First-principles data

Formula & Space group & Case & Method & Remark & Substitutional energy [eV] \\
\hline
ordered In₀.₄Ga₀.₆As₀.₆Sb₀.₄ & Cm & Sn dopant on an As site (site 1 of 3), 1 in 9 & GGA-PBEsol & doubtful & 0.89 \\
Nb2CSb & R-3m & Ge substituting for Sb, 1 in 13 & BLYP & doubtful: it includes the strain energy of another functional's geometry & 0.00 \\
Zr5Al2Sb & Fmmm & Pb substituting for Sb, 1 in 4 & DFT-LDA & doubtful: it includes the strain energy of another functional's geometry & 1.40 \\
GeSbTe₃ & - & Se dopant on a Sb site in a sheet, 1 in 8 & HSE06 hybrid DFT & doubtful: it includes the strain energy of another functional's geometry & 1.06 \\
BeZn₃Te₄ & P3m1 & Ag dopant on a Be site, 1 in 4 & SevenNet-0 (machine-learned potential) & - & 0.43 \\
La3HfSb5 & P63/mcm & Zr substituting for La, 1 in 12 & MACE-MPA-0 (machine-learned potential) & - & 1.99 \\
β-gallium(II) sulfide & - & I dopant on a S site, 1 in 16 & PET-OMat-S+D3(BJ) (machine-learned potential) & - & 1.13 \\
V₂Ru₃Fe₃ & R3m & Os dopant on a Fe site (next to 1 Fe, 7 Ru and 6 V), 1 in 12 & GGA-PBEsol & - & 1.06 \\
Ru₂RhCo₂Al₅ & P1 & Ni dopant on a Co site (14-fold site), 1 in 6 & GGA-PBEsol & - & -0.32 \\
SrZn5 & P6/mmm & Ga substituting for Zn (6-fold site), 1 in 30 & PET-OMat-S (machine-learned potential) & - & -0.01 \\
VSn3S4Te4 & P3m1 & As substituting for S (site 4 of 4), 1 in 12 & r2SCAN+D3(BJ) & doubtful: it includes the strain energy of another functional's geometry & 1.64 \\
wolframite-type magnesium tungstate & P2/c & Sc dopant on a W site, 1 in 4 & vdW-DF-cx & doubtful: it includes the strain energy of another functional's geometry & 3.76 \\
hexagonal lithium peroxide & - & Pb dopant on a Li site (site 1 of 2), 1 in 36 & r2SCAN meta-GGA & - & 5.81 \\
rhombohedral molybdenum diboride & - & Mn dopant on a Mo site, 1 in 8 & PET-OMat-S (machine-learned potential) & - & 0.69 \\
CdHgZn2Se4 & Pmm2 & Li substituting for Hg, 1 in 4 & HSE06 hybrid DFT & doubtful: it includes the strain energy of another functional's geometry & -0.51 \\
Nb₁₀Si₇ & P3̄1m & Ga dopant on a Si site (6-fold site), 1 in 14 & r2SCAN meta-GGA & - & 0.84 \\
ordered Sn₀.₂₅Ge₀.₁₈₇₅Si₀.₅₆₂₅ & Pm & Al dopant on a Sn site (next to 2 Si and 2 Sn), 1 in 8 & GGA-PBEsol & - & 0.12 \\
Sc₃Cu₂Zn & P4/mmm & Hg dopant on a Zn site, 1 in 4 & vdW-DF-cx & doubtful: it includes the strain energy of another functional's geometry & -0.59 \\
TlCr₃Se₅ & P1̄ & Mn dopant on a Cr site (site 3 of 4), 1 in 12 & GGA-PBEsol & - & 0.24 \\
4H-ZnS & P63mc & Br substituting for S (site 1 of 2), 1 in 16 & GGA-PBEsol & - & 2.06 \\
Sr₃Mn₂FeO₉ & P3m1 & Rb dopant on a Sr site (site 2 of 3), 1 in 9 & r2SCAN-L & doubtful: it includes the strain energy of another functional's geometry & 4.75 \\
Co₂AlSi₂ & P3̄m1 & Sb dopant on an Al site, 1 in 6 & PET-OMAD-S (machine-learned potential) & - & 2.39 \\
SbS & P3̄m1 & Sn dopant on a Sb site (site 2 of 3), 1 in 24 & OFR2 & doubtful: it includes the strain energy of another functional's geometry & -0.37 \\
ZrCuSiAs-type LaZnAsO & P4/nmm & Cu dopant on a Zn site, 1 in 8 & HSE06 hybrid DFT & doubtful: it includes the strain energy of another functional's geometry & 0.70 \\
Rb₄PbBr₆ & R3̄c & In dopant on a Pb site, 1 in 4 & r2SCAN meta-GGA & - & 0.90 \\
Zr₂Co₃Si₅ & C2/c & Ge dopant on a Si site (site 1 of 3), 1 in 20 & GGA-PBEsol & - & 0.70 \\
ordered ScAs₀.₂₅Sb₀.₇₅ & Cmmm & Se dopant on an As site, 1 in 4 & HSE06 hybrid DFT & doubtful: it includes the strain energy of another functional's geometry & -0.72 \\
Np₂Pt₂In & P4/mbm & Hf dopant on a Np site, 1 in 12 & GGA-PBEsol & not the ground state & -1.49 \\
ordered Ga₀.₈₇₅Al₀.₁₂₅P₀.₃₇₅As₀.₆₂₅ & Cm & S dopant on an As site (site 4 of 5), 1 in 10 & r2SCAN meta-GGA & doubtful & 0.56 \\
NbAs (niobium arsenide) & I4₁md & Cd dopant on an As site, 1 in 18 & r2SCAN meta-GGA & - & 3.90 \\
Ti₃Nb₂C₄ & C2/m & B dopant on a C site (next to 1 Nb and 5 Ti), 1 in 12 & MACE-MPA-0 (machine-learned potential) & - & 0.98 \\
ZrI₂ (zirconium diiodide) & - & Br dopant on an I site (site 1 of 2) in a sheet, 1 in 24 & GGA-PBEsol & - & -0.47 \\